Q: What does DFT-r2SCAN give for cubic BaSrPtAg (F-43m)?
A: The average QTAIM atomic volume of Ba is 26.1 Å^3, the average QTAIM atomic volume of Sr is 20.0 Å^3, the average QTAIM atomic volume of Pt is 36.8 Å^3 and the average QTAIM atomic volume of Ag is 31.0 Å^3.

Q: What does DFT-r2SCAN give for cubic ScAgZnIn (F-43m)?
A: The unscreened Drude plasma energy is 5.37 eV, the first (lowest) plasmon energy is 12.18 eV, the Q_LSP (−ε′/ε″) at 633 nm is 0.38, the solar-weighted absorptance of an optically thick sample is 43 %, the T_lum (film thickness 10 nm) is 24 % and the average interband ε₂ between 800 and 2500 nm is 13.